Crystal, Symmetry, Method, Density of states at the Fermi energy [per eV per atom]
Sc3AlN, Cmmm, r2SCAN, 0.53